DFT results

When Cu₂NiWS₅ (C2) is calculated with r2SCAN+rVV10, the magnetic moment is 0.0 Bohr magnetons per atom.
We ran r2SCAN+rVV10 on Ti2TaS5 (P3m1) and found that its theoretical density is 5.01 g/cm^3, its energy relative to competing phases is 8 meV atom⁻¹, its energy of cohesion is 5.70 eV atom⁻¹ and its density of states at the Fermi level is 0.35 per eV per atom.